DFT results

| compound | case | functional | remark | harmonic frequency [1/cm] |
|---|---|---|---|---|
| amorphous SiO2 with 4.1 OH/nm² | band of the umbrella of CH3 bonded to C (one mode per cell) at the reacting site after the step (O)2Hf(NEtMe)2* + H2O → (O)2Hf(NEtMe)(OH)* + HNEtMe (earlier: Hf(NEtMe)4 binds at O-H and loses NEtMe as HNEtMe, then the grafted group loses NEtMe as HNEtMe to another O-H), cell area 1.5 nm² | rev-vdW-DF2 | such values missed their lab check in r2SCAN+rVV10; one small patch, and a learned potential made the glass; the product may have lower forms | 1354 |